First-principles data

Calculations on Sc2GaTe in Cmcm, #63 with r2SCAN+rVV10 yield a magnetic moment per atom of 0.00 μB/atom.

With r2SCAN meta-GGA, we obtain for TaGeSi in P3212 a magnetic moment per atom of 0.00 μB/atom.

With r2SCAN+rVV10, we obtain for Ga7Te10 in R32 a magnetic moment per atom of 0.00 μB/atom.

Calculations on Ta6S in P-1 with r2SCAN meta-GGA yield a magnetic moment per atom of 0.00 μB/atom.